Simulation summary

HSE06 predicts that the cesium rubidium gold bromide CsRbAuBr in F-43m has a computed band gap of 3.69 eV.